Calculations on Mg on Hf's site next to N on O's site in HfZrO4 (Pc) (polar orthorhombic phase, Hf and Zr in alternate (001) planes, charge +2, spin 1/2, on the O site with 2 Hf and 1 Zr at a mean 2.11 Å, about C1 symmetry, nucleus: Zr with 7 O at 2.09 to 2.29 Å, 3.02 Å from the atom with the most spin) with HSE06 (remark: the isotropic part is numerically unsure by about 3 MHz; the isotropic part lacks core polarization) yield a ⁹¹Zr principal hyperfine coupling constant of smallest magnitude of -17.9 MHz, an intermediate-magnitude principal value of the ⁹¹Zr hyperfine tensor of -18.1 MHz and a ⁹¹Zr hyperfine interaction tensor eigenvalue of greatest magnitude of -27.9 MHz.